Computed values

MgLa2ZrO6 in R-3, +1.5% biaxial strain in the (0001) plane, other dimensions held / GGA-PBEsol (remark: doubtful) / mean electron mass 2.09 m_e
ZrNiPdSi2 in I-4m2 / r²SCAN / calculated band gap 0.0 eV
Ba₂Al₂O₅ (barium aluminum oxide) in P4/mmm / r²SCAN / volume 13 Å³/atom
Ti-Mn-Pt-In compound TiMnPtIn in F4̄3m, in the TiMnPtAl lattice / WC / net moment 0.0 μB/atom
GaAs₅Se₆Te₃ in P3m1 / r²SCAN+D3(BJ) / volume 24 Å³/atom
Si₃Nb₄N₇ in R3̄m, 6 GPa / GGA-PBEsol / volume 9 Å³/atom
Na₂BrI in Imma / GGA-PBEsol / energy relative to the R-3m order 5.956 meV/atom
aluminium monoselenide in Pnnm / SevenNet-l3i5 (machine-learned potential) / volume 27 Å³/atom
Y2Zn2Cu in C2/m / HSE / density of states within about 0.2 eV of the Fermi level 0.506 states/eV per atom
C₆F₈O₄ in P1̄, +1.5% [100] uniaxial strain / rVV10 / energy relative to the unstrained cell 0.153 meV/atom / uniaxial stress, positive in tension 0.268 GPa
Zr₃O (zirconium oxide) in P6₃22, ε_biax = +0.5% in the (0001) plane / r²SCAN / density of states within about 0.2 eV of the Fermi level 0.631 states/eV per atom / energy relative to the unstrained cell 0.706 meV/atom / mean in-plane stress, positive in tension 1.299 GPa
Sr4CuAuSb2 in P4/mmm / r²SCAN / mean electron mass 0.17 m_e
Hf₆PbAs₂ (hafnium lead arsenide) in P3 / r²SCAN / volume 20 Å³/atom
Cu₉In₂Ge (copper indium germanide) in P4/mmm, ε_biax = +1% in the (110) plane / BEEF-vdW / volume 14 Å³/atom
Cs₂LiAlH₆ (cesium lithium aluminum hydride) in Fm3̄m, in the Rb₂LiAlH₆ lattice / LAK / calculated smallest direct gap 3.864 eV
AISe in P4₂/m / SevenNet-0 (machine-learned potential) / energy of formation -0.4 eV/atom; vs observed: AgInSe2 (I-42d): formation enthalpy = -241.8 kJ/mol
Ti-Pd-Ag compound TiPd₂Ag₄ in C2/m, 10 GPa / GGA-PBEsol / calculated band gap 0.0 eV
Nb-Zn-In compound Nb₃ZnIn₂ in P4/mmm / SG4 / bulk modulus 149 GPa
Y-Sc-Zn-In compound YScZnIn in P4₂/mmc / HSE / density of states within about 0.4 eV of the Fermi level 0.505 states/eV per atom
potassium monouranate in I4/mmm, ε_biax = +3% in the (100) plane / AK13 / mean electronic relative permittivity 3.436 / long-wavelength refractive index (mean over directions) 1.854
HfNi6Ge6 in P6/mmm / GGA-PBEsol / density of states within about 0.4 eV of the Fermi level 0.581 states/eV per atom / shear modulus (Hill average) 71.92 GPa / Young's modulus (Hill average) 189.3 GPa / elastic constant C11 247.2 GPa / elastic constant C12 123.2 GPa / elastic constant C13 110.6 GPa
Zr-Fe-In compound Zr₂FeIn₃ in P6₃/mmc / r²SCAN (remark: not the ground state) / net moment 0.7 μB/atom
Mg₃Hg₄Se₇ (magnesium mercury selenide) in R3m / HSE / volume 28 Å³/atom
Ti4NiAl5 in P4/mmm / r²SCAN / energy of formation -0.5 eV/atom